[PBEsol on r2SCAN geometries] TiN(001)/amorphous SiO2/TiN(001) with an excess of 1.7 O atoms nm⁻², O vacancy (1.9 Å into the amorphous SiO2 from the electrode's outer plane; nearest its centre are Si at 1.2 Å, Ti at 1.9 Å and O at 2.4 Å) in a stack (remark: atoms' shifts narrowly missed their lab check; one small model of the interface): mean initial-state N 1s core-level shift (CLS) in binding energy due to the defect for 2 atoms at 2.9 Å from its centre = 0.07 eV, defect-induced initial-state O 1s core-level shift for one atom 3.0 Å from the defect center = 0.02 eV, defect-induced initial-state O 1s core-level shift for one atom 3.2 Å from the defect center = -0.07 eV, defect-induced initial-state Ti 2p core-level shift for one atom 3.4 Å from the defect center = 0.00 eV, defect-induced Ti 2p core-level binding energy shift (initial-state approximation, single atom at 3.5 Å from the defect centre, lower-valued of 2 groups there) = -0.04 eV, initial-state Ti 2p core-electron binding energy shift (ΔCEBE) induced by the defect on one atom lying 3.5 Å from its centre, the higher in value of 2 classes at that radius = 0.02 eV
[PBEsol on HSE06 geometries] Si4O5N2/Si(001), O vacancy (charge 0; 4.2 Å into the amorphous Si4O5N2 from the interface; nearest its centre are Si at 1.3 Å, Si at 1.4 Å and O at 2.3 Å) in a stack (remark: atoms' shifts narrowly missed their lab check; one small model of the interface): defect-induced initial-state N 1s core-level shift for one atom 3.4 Å from the defect center = 0.04 eV, defect-induced initial-state Si 2p core-level shift for one atom 3.6 Å from the defect center = 0.03 eV, defect-induced initial-state Si 2p core-level shift for one atom 3.9 Å from the defect center = 0.03 eV
[PBEsol on HSE06 geometries] SiO2/4H-SiC structure (polar faces) after nitridation, interstitial H (charge -1; 0.5 Å into the amorphous SiO2 from the interface at the C face (000-1) of 4H-SiC; nearest its centre are H at 0.0 Å, O at 1.0 Å and C at 1.6 Å) in a stack (remark: atoms' shifts narrowly missed their lab check; one small model of the interface; its carriers may lie in a trap of the stack's own; the H stays a proton, with its electrons on the stack's own atoms): defect-induced initial-state N 1s core-level shift for one atom 2.8 Å from the defect center = -0.59 eV, defect-induced initial-state N 1s core-level shift for one atom 3.0 Å from the defect center = -0.50 eV, defect-induced initial-state O 1s core-level shift for one atom 3.0 Å from the defect center = -0.37 eV, defect-induced initial-state Si 2p core-level shift for one atom 3.0 Å from the defect center = -0.78 eV, defect-induced initial-state O 1s core-level shift for one atom 3.1 Å from the defect center = -0.72 eV, defect-induced initial-state O 1s core-level shift for one atom 3.3 Å from the defect center = -0.68 eV